Q: What does r2SCAN+rVV10 shifted to the HSE06 gap give for PbRaSe2 in Pmm2?
A: The calculated absorption onset relative to the band gap is 0.09 eV, the threshold energy for direct absorption of 10 per micrometer is 2.29 eV, the direct contribution to the absorption coefficient at 589 nm is 3.9 per μm and the η_max of an ideal 0.5 μm thick solar cell (direct transitions only) is 26.7 %.

Task: estimate the r2SCAN shifted to the HSE06 gap result for SrH2 in P63/mmc.
Answer: calculated absorption onset relative to the band gap 1.80 eV, threshold energy for direct absorption of 10 per micrometer 4.08 eV, direct contribution to the absorption coefficient at 589 nm 0.00 per μm and η_max of an ideal 0.5 μm thick solar cell (direct transitions only) 0.0 %

Task: estimate the r2SCAN+rVV10 shifted to the HSE06 gap result for AuHgNa2Br6 in P1.
Answer: calculated absorption onset relative to the band gap 0.06 eV, threshold energy for direct absorption of 10 per micrometer 1.32 eV, direct contribution to the absorption coefficient at 589 nm 0.00 per μm and η_max of an ideal 0.5 μm thick solar cell (direct transitions only) 11.0 %

Task: estimate the r2SCAN+rVV10 shifted to the HSE06 gap result for TaTe2Br6 in P-1.
Answer: calculated absorption onset relative to the band gap 0.06 eV, threshold energy for direct absorption of 10 per micrometer 1.56 eV, direct contribution to the absorption coefficient at 589 nm 8.9 per μm and η_max of an ideal 0.5 μm thick solar cell (direct transitions only) 31.7 %

Q: What does r2SCAN+U shifted to the HSE06 gap give for NaCa2CeO4 in I4/mmm?
A: The calculated absorption onset relative to the band gap is 0.09 eV, the threshold energy for direct absorption of 10 per micrometer is 6.39 eV, the direct contribution to the absorption coefficient at 589 nm is 0.00 per μm and the η_max of an ideal 0.5 μm thick solar cell (direct transitions only) is 9.2 %.

Task: estimate the r2SCAN shifted to the HSE06 gap result for IrK2Cs2O6 in C2/m.
Answer: calculated absorption onset relative to the band gap 0.02 eV, threshold energy for direct absorption of 10 per micrometer 1.45 eV, direct contribution to the absorption coefficient at 589 nm 0.70 per μm and η_max of an ideal 0.5 μm thick solar cell (direct transitions only) 25.9 %

Task: estimate the r2SCAN+rVV10 shifted to the HSE06 gap result for AgInSnTe4 in I-4.
Answer: calculated absorption onset relative to the band gap 0.05 eV, threshold energy for direct absorption of 10 per micrometer 1.93 eV, direct contribution to the absorption coefficient at 589 nm 29 per μm and η_max of an ideal 0.5 μm thick solar cell (direct transitions only) 31.1 %

Task: estimate the r2SCAN+rVV10 shifted to the HSE06 gap result for PtSe2Br2 in C2/m.
Answer: calculated absorption onset relative to the band gap 0.18 eV, threshold energy for direct absorption of 10 per micrometer 1.72 eV, direct contribution to the absorption coefficient at 589 nm 27 per μm and η_max of an ideal 0.5 μm thick solar cell (direct transitions only) 26.9 %